DFT results

formula, symmetry, system, functional, remark, result
Al1 Ni2 Si3(111), Pn-3m, -, the study of adsorption in HSE06+D4 (starting from r²SCAN's structures), -, adsorption energy of H by HSE06+D4 -0.35 eV
Pt1 Te16 Zn15(110), I-42m, -, the study of adsorption in HSE06+D4 (starting from r²SCAN+rVV10's structures), -, adsorption energy of H by HSE06+D4 -0.25 eV
F6 V1 Zn2(101), P42/mnm, slab: large, the study of adsorption in HSE06+D4 (starting from r²SCAN's structures), -, adsorption energy of H by HSE06+D4 0.39 eV
I24 Mn13 Si2(0001), P-3, slab: large, the study of adsorption in HSE06+D4 (starting from r²SCAN's structures), -, adsorption energy of H by HSE06+D4 -0.70 eV
Se1 Si1 Sr4 Te1(001), I212121, slab: large, the study of adsorption in HSE06+D4 (starting from r²SCAN+rVV10's structures), at this coverage, adsorption energy of H by HSE06+D4 -0.35 eV
ordered In0.5Al0.5N(100), Pna21, slab: large, the study of adsorption in HSE06+D4 (starting from r²SCAN's structures), -, adsorption energy of H by HSE06+D4 -1.44 eV
Ba13 In14 O1 Se12(010), Cm, -, the study of adsorption in HSE06+D4 (starting from r²SCAN+rVV10's structures), on one of two sides that nearly tie, adsorption energy of H by HSE06+D4 0.53 eV
Au4 Ir1 Pd11 Sb6 Sn10(10-10), P-3m1, -, the study of adsorption in HSE06+D4 (starting from r²SCAN's structures), -, adsorption energy of H by HSE06+D4 -0.38 eV
Bi2 Nd2 O12 Ti3(100), Aea2, -, the study of adsorption in HSE06+D4 (starting from r²SCAN's structures), -, adsorption energy of H by HSE06+D4 0.06 eV
cubic CdIn2S4(311), -, slab: large, the study of adsorption in HSE06+D4 (starting from r²SCAN+rVV10's structures), -, adsorption energy of H by HSE06+D4 -0.91 eV
Co2 Si5(0001), P-3m1, -, the study of adsorption in HSE06+D4 (starting from r²SCAN's structures), -, adsorption energy of H by HSE06+D4 -0.53 eV; adsorption energy of S by HSE06+D4 -0.38 eV; adsorption energy of H less that of S by HSE06+D4 -0.15 eV
NiB, Cmcm, (010) surface, the study of adsorption in HSE06+D4 (starting from r²SCAN's structures), -, adsorption energy of H by HSE06+D4 -0.32 eV; adsorption energy of CO by HSE06+D4 -1.11 eV; adsorption energy of H less that of CO by HSE06+D4 0.79 eV
O2 Ti1(110), C2/m, -, the study of adsorption in HSE06+D4 (starting from r²SCAN's structures), -, adsorption energy of H by HSE06+D4 -0.02 eV
Mg3 Pd20 Si6(111), Fm-3m, -, the study of adsorption in HSE06+D4 (starting from r²SCAN's structures), -, adsorption energy of H by HSE06+D4 -0.55 eV
ordered Ta0.5Nb0.5C(001), P4/nmm, -, the study of adsorption in HSE06+D4 (starting from r²SCAN's structures), -, adsorption energy of H by HSE06+D4 0.09 eV
As7 Mo1 Re2(112), I4/mmm, -, the study of adsorption in HSE06+D4 (starting from r²SCAN+rVV10's structures), -, adsorption energy of H by HSE06+D4 -0.46 eV
Cu2NiTe2, P21/m, (001) surface, the study of adsorption in HSE06+D4 (starting from r²SCAN's structures), -, adsorption energy of H by HSE06+D4 0.13 eV; adsorption energy of CO by HSE06+D4 -0.61 eV; adsorption energy of H less that of CO by HSE06+D4 0.74 eV
Bi1 Rh1 Sb1(100), P21/c, -, the study of adsorption in HSE06+D4 (starting from r²SCAN+rVV10's structures), -, adsorption energy of H by HSE06+D4 -0.27 eV
K2CaSnO4, I-4, (100) surface, the study of adsorption in HSE06+D4 (starting from r²SCAN's structures), -, adsorption energy of H by HSE06+D4 0.00 eV
Cu2 Sb1(001), P4/nmm, -, the study of adsorption in HSE06+D4 (starting from r²SCAN's structures), -, adsorption energy of H by HSE06+D4 0.53 eV; adsorption energy of CO by HSE06+D4 -0.67 eV; adsorption energy of H less that of CO by HSE06+D4 1.19 eV
Al2 Cu3 Sr1(100), Pnma, -, the study of adsorption in HSE06+D4 (starting from r²SCAN's structures), -, adsorption energy of H by HSE06+D4 -0.78 eV; adsorption energy of N by HSE06+D4 -0.87 eV; adsorption energy of H less that of N by HSE06+D4 0.08 eV
Al1 S8 Zr4(0001), R-3m, -, the study of adsorption in HSE06+D4 (starting from r²SCAN's structures), -, adsorption energy of H by HSE06+D4 -0.81 eV
Ag2 Sn5 Te8 Y1(100), I4/mmm, -, the study of adsorption in HSE06+D4 (starting from r²SCAN's structures), -, adsorption energy of H by HSE06+D4 -0.19 eV; adsorption energy of CO by HSE06+D4 -0.40 eV; adsorption energy of H less that of CO by HSE06+D4 0.20 eV
Al1 Mo1 Si1(20-1), C2, -, the study of adsorption in HSE06+D4 (starting from r²SCAN's structures), -, adsorption energy of H by HSE06+D4 -0.59 eV; adsorption energy of N by HSE06+D4 -1.46 eV; adsorption energy of H less that of N by HSE06+D4 0.87 eV